formula  method  remark  adsorption energy from the free atom (negative if bound) [eV]
single Y adatom on one-layer WSe₂  DFT (PBEsol)  the same calculation in r2SCAN+rVV10 missed its lab check on metal adatoms; a closer site of lower spin may have been missed  -1.869